DFT results

We ran HSE06 hybrid DFT on Mn substituting for Cu (Mn_Cu) in CuHfPt6 in P4/mmm (1 in every 4 substituted) and found that its DOS near E_F (about ±0.4 eV) is 0.587 states/eV per atom, its DOS spin polarization near E_F is 0.43 % and its max. atomic spin moment m_s is 4.432 μ_B.

When Ce2InPd2 in P4/mbm is calculated with r2SCAN meta-GGA, the max. atomic spin moment m_s is 0.819 μ_B.